DFT results

Calculations on a Fe atom occupying a Ga lattice site adjacent to a Mg atom occupying a Ga lattice site (Fe_{Ga}–Mg_{Ga}) in GaN (charge -1, spin 5/2, about Cs symmetry, nucleus: N with 2 Ga at 1.91 Å, 1 Fe at 1.92 Å and 1 Mg at 2.04 Å, 1.92 Å from the atom with the most spin) with DD-PBE0 on HSE06 geometries yield a ¹⁴N Fermi contact hyperfine constant of 5.03 MHz, a ¹⁴N anisotropic hyperfine constant b (A∥ = a + 2b) of 0.83 MHz, an e²Qq/h (¹⁴N) of -1.42 MHz and a Voronoi atomic spin population ρ of 0.223 electrons.
With PBEsol on HSE06 geometries, we obtain for a Cl atom occupying an O lattice site adjacent to a Zn atom occupying a Ga lattice site (Cl_{O}–Zn_{Ga}) in β-Ga2O3 (charge +1, spin 1/2, on the Ga site with 4 O at a mean 1.84 Å and the O site with 3 Ga at a mean 1.91 Å, about C1 symmetry, nucleus: Ga with 4 O at 1.82 to 1.88 Å, 3.12 Å from the atom with the most spin) (remark: the isotropic part lacks core polarization) an isotropic hyperfine parameter a(⁶⁹Ga) of -31.4 MHz and an anisotropic part (A∥ − a_iso)/2 of the ⁶⁹Ga hyperfine interaction of 0.88 MHz.
Calculations on Ga on Al's site next to Hf on Al's site in theta-Al2O3 in C2/m (charge 0, spin 1/2, on the Al site with 4 O at a mean 1.77 Å and the Al site with 6 O at a mean 1.93 Å, about C1 symmetry) with r²SCAN on HSE06 geometries (remark: this charge is never the stable one) yield a summed spin population Σρ(Al) of 0.11 electrons, a summed spin population Σρ(Ga) of 0.17 electrons, a summed spin population Σρ(Hf) of 0.32 electrons and a summed spin population Σρ(O) of 0.41 electrons.
Calculations on the gas-phase ligand metathesis Sb(N(CH3)2)3 + Si2H6 → SbH(N(CH3)2)2 + CH3N(CH3)SiH2SiH3 with ωB97X-D3(BJ) yield an activation entropy ΔS‡ at 298 K and 1 bar for the singlet pathway from isolated reactants of -188.9 J/(mol K) and a ZPE correction to the singlet barrier height measured from the isolated reactants of 8.1 kJ mol⁻¹.
With HISS, we obtain for a dangling bond of Si3≡Si• type near the Si(001)/HfSiO4 interface (0.5 Å into the Si from interface 2, the lower (001) face of Si against HfSiO4, total charge 0, reaction: Si-Cl + H2O → Si-OH + HCl) (remark: one path at one site in one model; the climb out of an intermediate well exceeds this barrier; more than one step, with one saddle converged; not checked against measurements) an activation energy of the reverse reaction of 0.07 eV.
Calculations on the reaction O-Sn(iPr)(NMe2)2* + H2O → O-Sn(iPr)(NMe2)(OH)* + HNMe2 (co-reactant's ligand exchange; following O-H* + Sn(iPr)(NMe2)3 → O-Sn(iPr)(NMe2)2* + HNMe2; the grafted Sn is bonded to one O of the surface) on hydroxylated rutile SnO2(110) with 4.7 terminal OH and 4.7 bridging OH per nm² (1.29 nm² surface cell) with r²SCAN+rVV10 (remark: sensitive to the slab's thickness) yield a ZPE correction to the activation barrier, relative to the adsorbed state of -0.09 eV, a ZPE(TS) − ZPE(separated reactants) of 0.01 eV and a zero-point correction to E_ads before reaction of 0.10 eV.
Calculations on a surface Co atom (bonded to 9 Co, and to 2 C of the adsorbate; 0.2 Å above the adsorbate-free surface's top heavy atom) beside intact adsorbed Mo(C6H6)2 on bare Co(0001) (coverage 1.19 per nm²) with r²SCAN+rVV10 (remark: partly dissociated, with a bond stretched by over 18%) yield a shortest Co–Co bond length of 2.44 Å, a longest Co–Co bond length of 2.59 Å, a length of the shortest cobalt–carbon bond to the adsorbate of 2.06 Å and a longest surface–adsorbate Co–C bond of 2.32 Å.
With HSE06 on r²SCAN geometries, we obtain for an O atom (bonded to 4 In at 2.15 to 2.30 Å) in amorphous In-Zn oxide (In:Zn = 2:1) (defect-free, quenched sample 8) (remark: such values missed their lab check; a learned potential made the glass; the sign means little, as η is near 1) a ¹⁷O quadrupolar coupling constant C_Q of -2.32 MHz.
With harmonic transition-state theory on rev-vdW-DF2, we obtain for the reaction SiN(CH3)2* → N(CH3)2* + Si* on Ru/Si-terminated CsCl-type RuSi(110) precovered with 14.4 Si per nm² (surface cell area 0.97 nm²) (remark: this method missed its lab check on clean surfaces' barriers; the surface itself rearranges; an adsorbed state may be short-lived) a log10 of the backward rate constant in site⁻¹ s⁻¹ at 300 °C and unit coverages of 5.2.
With HSE06 on r²SCAN geometries, we obtain for an O atom (bonded to 2 In and 2 Zn; 3.12 Å from the defect) at an O vacancy holding one H (charge -1; as H on metal; the missing O was bonded to 1 In and 2 Zn; nearest metals Zn at 1.7 Å, In at 1.9 Å, Zn at 2.0 Å, Zn at 3.1 Å and Zn at 3.4 Å) in amorphous ternary oxide containing indium and zinc in a mole ratio of 1 to 1 (remark: such values missed their lab check; a learned potential made the glass; it may ionize in a larger cell; metals trap two of the electrons, and in HSE06 such forms are almost never as stable as charge +1) a ¹⁷O quadrupolar coupling constant C_Q of 2.68 MHz.
With transition-state theory on RPBE with PBEsol's prefactor, we obtain for an Al monomer at a close-packed step on V(110) (remark: the same calculation in r2SCAN+rVV10 missed its lab check on barriers) a hopping rate per path for step descent at 25 °C of 0.00013 s⁻¹, a hopping rate per path for step descent at 100 °C of 0.30 s⁻¹, a hopping rate per path for step descent at 250 °C of 2000 s⁻¹ and a hopping rate per path for step descent at 400 °C of 260000 s⁻¹.
Calculations on a C atom (bonded to 3 H and C; C-C 1.53 Å) of intact adsorbed Ru(EtCp)2 on amorphous HfO2 with a surface fluorine density of 6.7 nm⁻² (θ = 0.84 nm⁻²) with r²SCAN ΔSCF on r²SCAN+rVV10 geometries (remark: its lab check passed, but had no case like this; one small patch, and a learned potential made the glass; the surface is metastable, as it has a lower form) yield a C 1s core ionization energy (relative to the vacuum level of the surface with no adsorbate, calibrated using one experimental peak) of 290.30 eV.
Calculations on the band of the bend of OH bonded to Hf and Si (the higher in wavenumber of 2 such; one mode per cell) at the reacting site after the step B-O-H* + Hf(NMe2)4 → B-O-Hf(NMe2)3* + HNMe2 (earlier: BCl3 binds at O-H and loses Cl as HCl, then H2O replaces the grafted group's Cl with OH, releasing HCl (twice)) on α-cristobalite SiO2(101) slab bearing 4.9 single silanols (≡Si-OH) per square nanometer of surface (cell area 1.6 nm²) with rev-vdW-DF2 (remark: such values missed their lab check in r2SCAN+rVV10; the product may have lower forms) yield a vibrational frequency in the harmonic approximation of 911 cm-1.
Calculations on Cl on O's site next to a vacancy of O in monoclinic ZrO2 in P21/c (charge +2, spin 1/2, on the O site with 3 Zr at a mean 2.09 Å and the O site with 3 Zr at a mean 2.09 Å, about C1 symmetry, nucleus: Zr with 6 O at 2.03 to 2.28 Å, 3.48 Å from the atom with the most spin) with HSE06 yield a Voronoi atomic spin population ρ of 0.225 electrons, a PAW-sphere s spin population of the atom of 0.019 electrons, a PAW-sphere p spin population of the atom of 0.006 electrons, a d-projected spin magnetization within the atom's PAW sphere of 0.089 electrons and a f-orbital spin population in the atom's PAW sphere of 0.001 electrons.
Calculations on the reaction SiH3N(CH3)2* → N(CH3)2* + SiH3* on Ni-terminated δ-Ni2Si(100) (axes b < a < c) precovered with 2.9 CH2CHCH2 per nm² (surface cell area 1.05 nm²) with harmonic transition-state theory on r²SCAN+rVV10//rev-vdW-DF2 (remark: the same calculation in rev-vdW-DF2 missed its lab check on clean surfaces' barriers; the layer rearranges into a higher form than its reference, and a lower one may exist; it may split as it lands; the barrier may be too high, as the path starts above the reactants' lowest state; may be too fast, as any rise to the separated fragments isn't counted) yield a log10 of the rate constant of the forward reaction in s⁻¹ at 200 °C of 1.1, a log10 of the rate constant of the forward reaction in s⁻¹ at 300 °C of 2.9 and a log10 of the rate constant of the forward reaction in s⁻¹ at 400 °C of 4.2.
With HISS, we obtain for Co on In's site in bixbyite In2O3 in Ia-3 (on the In site with 6 O neighbours at a mean 2.18 Å, net spin 1 μB at charge +1 and 2 μB at charge 0, in a metastable form at charge 0) (remark: a lower electronic state was found; this method missed its lab check) an E(+/0) - E_VBM of 1.26 eV and an E_CBM - E(+/0) of 2.29 eV.